AgLaSrSe$_{3}$(100) surface in #11, slab thickness = 22.9 Å | DFT-HSE06 | electron affinity χ 3.8 eV
BaSe$_{2}$O$_{5}$ in #15, two-dimensional crystal, 2-layer slab | DFT (LDA) | electron affinity χ 3.2 eV
Al$_{2}$Se$_{3}$(110) surface in #44, slab thickness = 7.3 Å | DFT-r2SCAN | electron affinity χ 3.6 eV
Zn$_{2}$Hg$_{2}$CdTe$_{5}$(010) surface in #160, slab thickness = 6.7 Å | DFT-HSE06 | electron affinity χ 3.7 eV
ScAlO3 in P21/m, (010) surface, 8.1 Å film | DFT-r2SCAN | electron affinity χ 1.5 eV
HfSeHBr in #160, two-dimensional crystal, 3-layer slab | HSE06+D3(BJ) (remark: doubtful) | electron affinity χ 6.3 eV
HgK$_{2}$Te$_{2}$(010) surface in #12, slab thickness = 10.6 Å | DFT-PBEsol | electron affinity χ 3.0 eV
BaKSb(110) surface in #216, slab thickness = 17.3 Å | MGGAC | electron affinity χ 1.6 eV
CuCd2InSe4 in Cm, (010) surface, 6.3 Å film | HISS | electron affinity χ 4.0 eV
ScLiF$_{4}$(001) surface in #88, slab thickness = 5.0 Å | r2SCAN+rVV10 | electron affinity χ 2.2 eV
SnCa$_{2}$Se$_{4}$(010) surface in #55, slab thickness = 5.8 Å | TASK | electron affinity χ 3.6 eV
Ge$_{8}$Se$_{3}$STe$_{4}$, two-dimensional crystal | DFT-PBEsol (remark: doubtful) | electron affinity χ 3.6 eV
Be$_{2}$CaP$_{2}$(11$\bar{2}$0) surface in #164, slab thickness = 9.3 Å | DFT-HSE06 | electron affinity χ 2.6 eV
AuCaSb(11$\bar{2}$0) surface in #186, slab thickness = 7.0 Å | TASK | electron affinity χ 3.0 eV
In3GaTe2Se2 in Pm, sheet, 1 layer | rVV10 (remark: doubtful) | electron affinity χ 4.7 eV
HfS$_{2}$(001) surface in #227, slab thickness = 5.1 Å | DFT (LDA) | electron affinity χ 4.8 eV
In2Ga2N3As in Cm, (010) surface, 5.1 Å film | DFT-PBEsol | electron affinity χ 4.6 eV
Bi$_{2}$SSe$_{2}$(001) surface in #62, slab thickness = 5.8 Å | HISS | electron affinity χ 4.4 eV
In$_{2}$SeS(110) surface in #31, slab thickness = 7.6 Å | DFT-r2SCAN | electron affinity χ 4.6 eV
AuCsH$_{3}$(100) surface in #139, slab thickness = 9.3 Å | HSEsol | electron affinity χ 1.9 eV
SnBaO$_{3}$(11$\bar{2}$0) surface in #148, slab thickness = 5.7 Å | DFT-r2SCAN | electron affinity χ 2.6 eV [experiment: SnBaO3 (Pm-3m): electron affinity 3.91 eV]
Al$_{2}$CS(110) surface in #122, slab thickness = 5.3 Å | HISS | electron affinity χ 3.8 eV
Ga4BAs4Sb in R3m, (11-20) surface, 7.9 Å film | HISS | electron affinity χ 3.9 eV
AsSeCl, neutral vacancy on the chlorine sublattice in a sheet, simulation box of 36 atoms | WC (remark: doubtful) | electron affinity χ 4.9 eV
Tl$_{2}$KBr$_{3}$(010) surface in #71, slab thickness = 16.4 Å | DFT-PBEsol | electron affinity χ 2.5 eV
YGaI4 in C2/m, sheet, 3 layers | DFT (LDA) | electron affinity χ 4.3 eV
CdS in Pmmn, (010) surface, 12.7 Å film | DFT-PBEsol | electron affinity χ 4.4 eV [experiment: CdS (P63mc): electron affinity 4.5 eV (n-type)]
InGa4As4Sb in Imm2, (100) surface, 8.3 Å film | DFT-PBEsol | electron affinity χ 4.1 eV
Ag$_{2}$S$_{3}$(100) surface in #43, slab thickness = 12.0 Å | DFT-PBEsol | electron affinity χ 4.5 eV
Ge$_{9}$C, film with its surfaces parallel to the (010) planes, ~8 Å thick, outermost Ge replaced by Sn | DFT-r2SCAN (remark: doubtful: this method may have relaxed the cell to another structure than the given one) | electron affinity χ 4.4 eV
HfSr$_{2}$S$_{4}$(100) surface in #55, slab thickness = 7.3 Å | DFT-PBEsol | electron affinity χ 3.2 eV
Ca$_{4}$PBr$_{5}$(010) surface in #12, slab thickness = 8.3 Å | r2SCAN+SOC | electron affinity χ 2.1 eV